Computed values

## Cu2ZnGeTe4 (I-4)
r²SCAN+rVV10, with independent particles results
film extinction coefficient at 248 nm: 1.98
optical constant n of the film at a wavelength of 248 nm: 2.38